Calculated properties

r²SCAN-D4//PBE0-D3(BJ) gives the gas-phase reaction Sb(NEt2)3 → Sb(NHEt)(NEt2)2 + C2H4 (remark: not checked against measurements) an enthalpy change of the reaction at 298 K of 79.4 kJ/mol.
PW6B95-D3(BJ)//ωB97X-D3(BJ) predicts that the gas-phase reaction Si(CH3)2(N(CH3)2)2 + SiH(NH2)3 → SiH(CH3)2(N(CH3)2) + Si(NH2)3(N(CH3)2) (second reactant: a molecular model of a hydride on nitride; surface modeled: silicon nitride) (remark: not checked against measurements) has a ΔH of reaction at 298 K of -0.7 kJ/mol.
ωB97M-V//PBE0-D3(BJ) in PySCF predicts that the gas-phase reaction Al(MeCp)(CH3)2 → Al(CH3)2 + MeCp (remark: not checked against measurements) has a molar reaction enthalpy at 298 K of 339.1 kJ/mol.
PBE0-D3(BJ) gives the gas-phase reaction Rh(cod)Cp → Rh(cyclo[CH2CH2CHCHCH2CHCHCH]) + CpH (cod: 1,5-cyclooctadiene) (remark: not checked against measurements; a ground state's spin is unsure) a molar reaction enthalpy at 298 K of 372.1 kJ/mol and a reaction entropy at 298 K and 1 bar of 196 J/(mol K).
ωB97M-V//ωB97X-D3(BJ) predicts that the gas-phase reaction Ru(C2H5)Cp(CO)2 + SiH(OSiH3)3 → Ru(Si(OSiH3)3)Cp(CO)2 + C2H6 (second reactant: a molecular model of a hydride; surface modeled: silica) (remark: not checked against measurements) has a ΔH of reaction at 298 K of -145.1 kJ/mol, a ΔG of reaction at 100 °C and 1 bar of -131.7 kJ/mol, a ΔG of reaction at 200 °C and 1 bar of -127.4 kJ/mol, a ΔG of reaction at 300 °C and 1 bar of -123.1 kJ/mol and a ΔG of reaction at 400 °C and 1 bar of -118.5 kJ/mol.
CCSD(T)//PBE0-D3(BJ) gives the gas-phase reaction cyclo[C(CH2)CHCHCHCH] → cyclo[C(CH2)CHCCHCH] + H (remark: not checked against measurements) a molar reaction enthalpy at 298 K of 484.6 kJ/mol.
ωB97M-V//ωB97X-D3(BJ) predicts that the gas-phase ligand exchange Ni(CH2CHCH2)Cp + AlCl3 → Ni(CH2CHCH2)Cl + AlCpCl2 (remark: not checked against measurements) has a ΔH of reaction at 298 K of 96.3 kJ/mol, a ΔG of reaction at 100 °C and 1 bar of 83.3 kJ/mol, a ΔG of reaction at 200 °C and 1 bar of 80.0 kJ/mol, a ΔG of reaction at 300 °C and 1 bar of 76.8 kJ/mol and a ΔG of reaction at 400 °C and 1 bar of 73.7 kJ/mol.
CCSD(T)//ωB97X-D3(BJ) predicts that the gas-phase protolysis MoOCl4 + HN(CH3)2 → MoO(N(CH3)2)Cl3 + HCl (remark: the same calculation in ωB97M-V missed its lab check on transition metals' reaction enthalpies) has a ΔH of reaction at 298 K of -63.3 kJ/mol.
ωB97M-V//PBE0-D3(BJ) in PySCF predicts that the gas-phase reaction CH3CN → CH2CN + H has a molar reaction enthalpy at 298 K of 401.6 kJ/mol.
r²SCAN-D4//ωB97X-D3(BJ) predicts that the reaction AlH(CH3)2(g) + SiH4(g) → AlH(SiH3)(CH3)(g) + CH4(g) (remark: not checked against measurements) has a ΔH of reaction at 298 K of -5.1 kJ/mol.
PBE0-D3(BJ) gives the gas-phase reaction Ir(acac)3 + NH3 → Ir(NH2)(acac)2 + Hacac (acac: acetylacetonato) (remark: not checked against measurements) an enthalpy change of the reaction at 298 K of 131.3 kJ/mol and a reaction entropy at 298 K and 1 bar of 67 J/(mol K).
rev-vdW-DF2//PBE0-D3(BJ) gives the gas-phase reaction Ni(acac)2 → Ni(acac) + acac (acac: acetylacetonate) (remark: not checked against measurements; a ground state's spin is unsure) a molar reaction enthalpy at 298 K of 387.7 kJ/mol.
CCSD(T)//ωB97X-D3(BJ) gives the MoI3 + SiH3I abstraction channel of the gas-phase MoI4 + SiH3 reaction (remark: the same calculation in ωB97M-V missed its lab check on transition metals' reaction enthalpies) a ΔH of reaction at 298 K of -85.6 kJ/mol.
ωB97M-V//PBE0-D3(BJ) predicts that the gas-phase reaction Sc(MeCp)3 + H2O → Sc(MeCp)2(OH) + MeCpH (remark: not checked against measurements) has an enthalpy change of the reaction at 298 K of -42.4 kJ/mol, a ΔG_rxn at 298 K and 1 bar of -58 kJ/mol, a ΔG_rxn at 500 K and 1 bar of -70 kJ/mol and a ΔG_rxn at 700 K and 1 bar of -83 kJ/mol.
r²SCAN-D4//PBE0-D3(BJ) gives the gas-phase reaction Ru(C2H5)Cp(CO)2 → RuCp(CO)2 + C2H5 (remark: not checked against measurements) a molar reaction enthalpy at 298 K of 203.1 kJ/mol.
r²SCAN-D4//PBE0-D3(BJ) gives the gas-phase reaction Ir(Me-amd)3 + H2O → Ir(OH)(Me-amd)2 + HMe-amd (Me-amd: N,N'-dimethylacetamidinato) (remark: not checked against measurements) an enthalpy change of the reaction at 298 K of 97.6 kJ/mol.